{"compound": "Nb diffusion along the Σ3 (111)[1-10] symmetric tilt grain boundary in bcc Mo", "method": "RPBE", "remark": "the same calculation in r2SCAN missed its lab check", "migration barrier of the Nb_Mo–V_Mo complex in the [11̄0] direction [eV]": 1.33, "migration barrier of the Nb_Mo–V_Mo complex in the [112̄] direction [eV]": 1.33, "activation energy for migration of the Nb interstitial or interstitialcy along [11̄0] [eV]": 1.91, "activation energy for migration of the Nb interstitial or interstitialcy along [112̄] [eV]": 1.91}